Calculated properties

| Formula | Space group | Theory | Result |
|---|---|---|---|
| trigonal TlCaInCl6 | P-31c | r2SCAN+rVV10 | ΔH_f -1.85 eV atom⁻¹ |
| tetragonal Rb2Au(HF2)F4 | I4/mmm | r2SCAN meta-GGA | average electron effective mass 7.10 m_e |
| monoclinic CsNaAgBr3 | P2_1/m | r2SCAN + SOC | spin splitting of the valence band 0.00 meV; valence-band spin-splitting coefficient α 0.00 eV Å; spin-orbit-induced spin splitting in the conduction band 0.00 meV; conduction-band spin-splitting constant α 0.00 eV Å |
| monoclinic Pd2Au3In2 | C2/m | r2SCAN meta-GGA | N_4d(E_F) of Pd in states/(eV·Pd atom) 0.20; N_5d(E_F) of Au in states/(eV·Au atom) 0.080; N_5s(E_F) of In in states/(eV·In atom) 0.11; N_5p(E_F) of In in states/(eV·In atom) 0.32 |